DFT results

Nb₆SnSb(3 1 2) (Pm-3); DFT (r2SCAN); E_surf: 2.2 J/m^2
Sn4P3S (Pm-3m), (310) surface; DFT (r2SCAN); E_surf: 0.4 J/m^2
Nb₆GeSb(2 1 0) (Pm-3); DFT (r2SCAN); E_surf: 2.1 J/m^2
ZrCuGe (Pnma), (101) surface; DFT (r2SCAN); E_surf: 1.8 J/m^2
YSnP₂(10-17) (R-3m); DFT (r2SCAN); E_surf: 0.5 J/m^2
SrMg₆Cd₂(1 1 3) (P4/mmm); DFT (r2SCAN); E_surf: 0.7 J/m^2
SnP₃(0001) (R-3m); DFT (r2SCAN); E_surf: 0.2 J/m^2
CaLa₄Ti₄O₁₅(10-11) (P-3c1); DFT (r2SCAN); E_surf: 1.2 J/m^2
ScTc₃C(1 1 0) (Pm-3m); DFT-PBEsol; E_surf: 2.6 J/m^2
HoTiTaO₆(2 1 0) (Pna2₁); DFT (r2SCAN); E_surf: 1.1 J/m^2
MgH₂(0 0 1) (I4₁/amd); DFT (r2SCAN); E_surf: 0.5 J/m^2
PrNi2Si2 (I4/mmm), (103) surface, no spin; DFT (r2SCAN); E_surf: 1.4 J/m^2